Calculated properties

amorphous LaAlO3 with one added Y atom, E_F = E_CBM − E_g/2
functional: HSE06 on r2SCAN geometries
remark: not checked against measurements; a learned potential made the glass
stable charge state q: 3 e

amorphous SrTiO3 with one added La atom, E_F = E_CBM − E_g/2
functional: DD-PBE0 on r2SCAN geometries
remark: not checked against measurements; a learned potential made the glass
stable charge state q: 3 e

amorphous La2Si2O7 with one added Ir atom, E_F = E_CBM − E_g/2
functional: r2SCAN+rVV10 on r2SCAN geometries
remark: not checked against measurements; a learned potential made the glass
stable charge state q: 1 e

an extra Ti atom in amorphous Al3O3N, Fermi level at mid-gap
functional: r2SCAN+rVV10 on r2SCAN geometries
remark: not checked against measurements; a learned potential made the glass
stable charge state q: 3 e